Within RPBE, Al substituting for Ni at the Σ11 (113)[1-10] symmetric tilt grain boundary in fluorite NiSi2 (one solute atom per 0.72 nm²) (remark: not checked against measurements) is found to have an E_seg at the most stable segregation site, relative to a substitutional site in bulk NiSi₂ (negative if bound) of -0.47 eV.